At the r2SCAN+rVV10 level, the reaction Y-O + NH3 → Y-NH2 + H-O of one molecule with one Y-O bond in amorphous Y2O3 (at one 2.12 Å bond picked for a low transition state, with the attacked Y bonded to 5 O, and the leaving O to 4 Y at angles of 96°, 98° and 160° to the bond, at the transition state) (remark: a learned potential made the glass; other bonds change too; the attacked bond doesn't fully break) shows a q_Bader(attacked Y) of 2.20 e, a Bader effective charge of the departing O atom of -1.40 e, a Bader charge on the N atom of the molecule of -1.52 e and a net atomic charge of the transferred H from Bader analysis of 0.51 e.